MgO in Fm-3m, no. 225, Na–H complex (Na_Mg–H_i), charge -1, spin 1/2, about C3v symmetry, nucleus: Mg with 6 O at 2.05 to 2.11 Å, 3.55 Å from the atom with the most spin, mean of 3 alike | HSE06 hybrid DFT (remark: this charge is never the stable one; the isotropic part lacks core polarization) | isotropic hyperfine constant a(²⁵Mg) -0.53 MHz | b(²⁵Mg) = (A∥ − a)/2 -0.14 MHz